DFT results

crystal & space group & case & functional & remark & electron effective mass m* [m_e] \\
\hline
Al$_{3}$GaIn$_{2}$P$_{6}$ & Cm, No. 8 & - & GGA-PBEsol & doubtful & 0.33 \\
Sc4O3SeS2 & C2 & - & r²SCAN & doubtful & 1.93 \\
NaBiSn2O6 & R3 & - & GGA-PBEsol & - & 1.02 \\
2H-SSeW & P6$_{3}$mc, No. 186 & - & PBE+D3(BJ) & - & 0.47 \\
3R-WS2 & R3m & - & r2SCAN+rVV10 & - & 0.52 \\
La3Y3TaNbO14 & P1 & - & GGA-PBE & doubtful & 1.64 \\
In3GaTe2SeS & Cm & - & r2SCAN+D3(BJ) & - & 0.13 \\
Ga$_{2}$SeTe & P$\bar{3}$m1, No. 164 & 2D sheet, 1-layer slab & optB86b-vdW & - & 0.15 \\
C$_{3}$GeO$_{16}$Si$_{4}$ & C2, No. 5 & - & r²SCAN & - & 0.69 \\
GeN$_{8}$Si$_{4}$Sn & Pm, No. 6 & - & GGA-PBEsol & - & 0.42 \\
Hf$_{3}$SSe$_{7}$Zr & Cm, No. 8 & 2D sheet, 2 monolayers & PBE+D3(BJ) & - & 0.33 \\
Br$_{3}$IP$_{4}$Sn$_{4}$ & P1, No. 1 & - & GGA-PBEsol & - & 0.33 \\